Calculated properties

1. elementary step AlClI2* → AlI2* + Cl* on CoAl(110) (Al/Co termination) precovered with 6.6 Cl nm⁻², A = 0.91 nm²: rev-vdW-DF2 (remark: this method missed its lab check on clean surfaces' barriers; the layer rearranges into a higher form than its reference, and a lower one may exist; the program warned about an electronic state; no saddle was found on the path) E_max(proposed path) − E(adsorbed reactant) 0.62 eV
2. the reaction CH3OH* → CH3* + OH* on Ir(111) precovered with 1.9 (Cp) per nm², 1.61 nm² cell: r2SCAN+rVV10//rev-vdW-DF2 (remark: the same calculation in rev-vdW-DF2 missed its lab check on clean surfaces' barriers; the layer has a lower arrangement that the search missed) activation energy (Ea) relative to the adsorbed reactant state 1.90 eV, reverse activation energy relative to the separately adsorbed products 2.28 eV, apparent activation energy relative to the gas-phase reactant 1.27 eV
3. non-crystalline In2O3, In atom (bonded to 5 O; 3.08 Å from the defect) at interstitial H (charge -1; as H on metal; nearest metals In at 1.8 Å, In at 2.0 Å, In at 2.9 Å, In at 3.1 Å and In at 3.1 Å): HSE06 on r2SCAN geometries (remark: such values missed their lab check, which had only other elements; a learned potential made the glass; usually not the lowest form at this charge; includes a lasting rearrangement of the glass) C_Q (e²qQ/h) of ¹¹⁵In 288 MHz
4. slab of GaN with SiO2-covered polar faces, Si atom (bonded to 3 O at 1.62 to 1.64 Å and 1 Si at 2.37 Å; 1.4 Å from the defect's centre; 3.5 Å into the amorphous SiO2 from the interface at the Ga face (0001) of GaN) at an O vacancy (charge 0; 2.5 Å into the amorphous SiO2 from the interface at the Ga face (0001) of GaN) in a stack: HSE06 (remark: one small model of the interface) net charge on Si from ground-state IAO population analysis 1.39 e
5. monoclinic ZrO2 [P21/c], Ge on Zr's site next to Sr on Zr's site, charge -2: r2SCAN (remark: such values missed their lab check, which had only other elements) initial-state shift in Zr 3d core-electron binding energy (ΔCEBE) from its perfect-crystal value, for a single atom 2.9 Å from the defect center -0.61 eV, initial-state shift in Zr 3d core-electron binding energy (ΔCEBE) from its perfect-crystal value, for a single atom 3.0 Å from the defect center -0.36 eV
6. Tb-doped monoclinic ZrO2 (P21/c) with Tb on 12.5% of cation sites and charge-compensating vacancies on 3.12% of O sites, 0 GPa, Zr28Tb4O62 quasirandom supercell, single configuration: r2SCAN+rVV10 (remark: not checked against measurements) orientationally averaged ε∞ 4.74
7. a free-standing (011) film of 5 cation layers cut from polar orthorhombic (Pmn21) HfO2, indexed on a 3.4 × 5.1 × 3.8 Å cell, with 2 × (O replaced by 2 F) on each face per 43 Å² cell, faces named by its polarization as cut: r2SCAN+rVV10 (remark: not checked against measurements; the film left that phase as it relaxed, and what it became depends on the search; the k-mesh can miss a band edge) surface ionization energy at the positive end of the polarization 8.52 eV, IP on the negative side of the polarization 8.52 eV, electron affinity χ of the positively poled surface 3.60 eV, EA (negative polar face) 3.60 eV, calculated band gap (counting any surface states) 4.92 eV
8. amorphous multicomponent oxide with In, Ga and Zn cations in a mole ratio of 1:3:6, O atom (bonded to 1 Ga and 2 Zn; to 1 Ga and 3 Zn without the defect; 2.89 Å from the defect) at an O vacancy (charge +2; the missing O was bonded to 1 Ga and 3 Zn; nearest metals Zn at 2.2 Å, Ga at 2.3 Å, Zn at 2.5 Å, Zn at 2.6 Å and Ga at 3.1 Å): r2SCAN (remark: such values missed their lab check; a learned potential made the glass; includes a lasting rearrangement of the glass) electric quadrupole coupling constant C_Q of the O-17 nucleus 3.90 MHz, EFG tensor asymmetry 0.42
9. SiIN(C(CH3)(NCH3))(CH3)* on NiSi(010), Ni/Si termination, axis setting b < a < c: rev-vdW-DF2 intramolecular N–Si bond length of the adsorbed species 1.76 Å, intramolecular Si–I bond length of the adsorbed species 2.55 Å
10. amorphous In-Ga-Zn oxide (In:Ga:Zn = 1:4:1), Ga atom (neighbours O at 1.85, 1.86, 1.86 and 1.89 Å; nearest metal Ga at 3.17 Å; 4.64 Å from the defect) at an O vacancy holding one H (charge 0; as H on metal; the missing O was bonded to 3 Ga; nearest metals Ga at 1.8 Å, Ga at 2.1 Å, Ga at 2.3 Å, Zn at 2.8 Å and Ga at 3.1 Å): r2SCAN (remark: not checked against measurements; a learned potential made the glass; this method's Ga and In couplings were 30 to 70% too small in two measured radicals; the isotropic part lacks core polarization; this form is never the stable one in HSE06) Ga-69 isotropic HFCC 147 MHz, ⁶⁹Ga principal hyperfine coupling (smallest in magnitude) 143 MHz, intermediate-magnitude principal component of the gallium-69 hyperfine interaction 144 MHz, principal ⁶⁹Ga hyperfine coupling constant of largest magnitude 154 MHz
11. perovskite BaTiO3/CaTiO3 (110) superlattice, 1/1 layers, free-standing relaxed cell, Amm2 space group: r2SCAN+rVV10 (remark: not checked against measurements; functionals give different forms of the perovskite cell) average bond length at the Ba sites 2.809 Å, d_min of Ba bonds 2.628 Å, effective coordination number of Ba 11.4, largest Ba displacement magnitude u_max from ideal positions 0.16 Å, average bond length at the Ca sites 2.520 Å, d_min of Ca bonds 2.386 Å
12. Si(100)-(2×1), with one NH2 and one H on each dimer, and every NH2 on the same side of the row, band of the umbrella of CH3 bonded to C (mixed with the wag of CH2 bonded to C and N; 3 modes per cell) at the reacting site after the step N-H* + Hf(NEtMe)4 → N-Hf(NEtMe)3* + HNEtMe, 1.2 nm² cell: PBEsol (remark: not checked against measurements; the product may have lower forms; rough, from few k-points) infrared intensity per cell, sum of the two in-plane polarizations 90 km/mol
13. AlN(10-10) surface terminated by one OH per top-layer Al and one H per top-layer N, reaction O-H* + Ti(NMe2)4 → O-Ti(NMe2)3* + HNMe2 (first ligand exchange), surface supercell of 0.93 nm²: r2SCAN+rVV10 (remark: not checked against measurements) E_ads of the unreacted molecule (negative = bound) -1.06 eV
14. zinc-blende SiGe [F-43m], Mn on Si's site, an ordered alloy, charge 0, spin 3/2, about C3v symmetry, nucleus: Ge with 3 Si at 2.38 Å and 1 Mn at 2.45 Å, 2.45 Å from the atom with the most spin: DD-PBE0 on HSE06 geometries (remark: may be spin-contaminated; sensitive to the k-mesh) integrated spin magnetization in the atom's Voronoi volume 0.022 electrons
15. reaction Al(Me-amd)Cl* → AlCl* + Me-amd* on Al-terminated Ni2Al3(10-11), Me-amd: N,N'-dimethylacetamidinate: rev-vdW-DF2 aluminum-nitrogen distance in the activated complex (bond being broken) 2.65 Å, rigid-slab imaginary frequency at the first-order saddle point, given as a positive number 101 cm⁻¹, q_ads(TS), net Bader charge -1.40 e, ΔE_ZPE‡ for the forward reaction 0.01 eV
16. Rh [Fm-3m], Cl on Rh's site, 108-site supercell: r2SCAN (remark: not checked against measurements) stabilisation energy ΔE with respect to interstitial chlorine (any substituted host atom moved to the bulk) 2.55 eV